With r2SCAN, we obtain for Al₁₀Cu₂MoW₃ (P4/mmm, tetragonal) (+1% biaxial strain in the (001) plane) a lattice constant a of 5.366 Å, a lattice constant c of 8.162 Å, a density of 7.378 g/cm³, a mean distance to the nearest neighbour of 2.683 Å, a shortest distance from Cu to its first shell of neighbours of 2.683 Å and a longest distance from Cu to its first shell of neighbours of 2.720 Å. With MACE-MPA-0 (machine-learned potential), we obtain for Bi₂CsNaO₁₂Ti₄ (Amm2, orthorhombic) (-1% biaxial strain in the (001) plane) a volume of 14.6 Å³/atom. With PET-MAD-S 1.6 (machine-learned potential), we obtain for Hg₄Se₂Te₃Zn (Cm, monoclinic) an energy of formation of -0.31 eV/atom. Calculations on CuLa₂Ni₄Si₃ (P-4m2, tetragonal) with SevenNet-0 (machine-learned potential) yield a lowest optical phonon at the zone centre (negative if imaginary) of 44.64 cm⁻¹. Calculations on CSi₅ (R32, rhombohedral) with r2SCAN yield a volume of 16.3 Å³/atom. Calculations on Hf2GeAs3 (P-4m2) with SG4 yield an energy of formation of -0.82 eV/atom. Calculations on AuEu (Cmcm, orthorhombic) with PBEsol yield a density of 11.30 g/cm³, a mean distance to the nearest neighbour of 3.012 Å, a lattice constant a of 4.020 Å, a lattice constant b of 11.10 Å, a lattice constant c of 4.597 Å and a mean distance from the Au site to its 9 nearest neighbours of 3.085 Å. With PBEsol, we obtain for Ba₂BiO₆Ru (Fm-3m, cubic) (remark: not the ground state; doubtful: the gap is so narrow that the bands may be inverted) a hole mass (harmonic mean over directions) of 0.210 m_e. Calculations on monoclinic benzene (C₆H₆) (at 1.5 GPa) with HSE06+D3 (remark: doubtful) yield a hole mass (harmonic mean over directions) of 2.068 m_e. With r2SCAN, we obtain for Hg₄Mg₂PbSe₇ (R3m, rhombohedral) (at 2 GPa) a volume of 28.7 Å³/atom. Calculations on ScZr4TiSi4 (P4/m) with PBEsol+DMFT yield a largest lasting moment of a d shell in the paramagnet of 0.372 μB, a largest instantaneous moment of a d shell of 1.650 μB and a mass enhancement of the quasiparticles of 1.076. With r2SCAN, we obtain for BaSrCo2O6 (P4/mmm) (started as P4/mmm) a net moment of 0.59 μB/atom. Calculations on CuGaTe₂ (I4/mcm, tetragonal) with HSE06 (remark: doubtful: it includes the strain energy of another functional's geometry) yield an energy of formation of -0.01 eV/atom. As measured, CuGaTe2 (I-42d) has a formation enthalpy of -168.2 kJ/mol. With r2SCAN, we obtain for F₆GeIr (P3, trigonal) a density of 6.107 g/cm³, a mean distance to the nearest neighbour of 1.918 Å, a lattice constant a of 4.992 Å and a lattice constant c of 14.32 Å. Calculations on HfTi2N3 (P21/m) with PBEsol yield a volume of 10.1 Å³/atom. With sX-LDA, we obtain for Cu₂LiS₃SeTa (Ima2, orthorhombic) (remark: doubtful: it includes the strain energy of another functional's geometry) an energy relative to the Cm order of 1.183 meV/atom.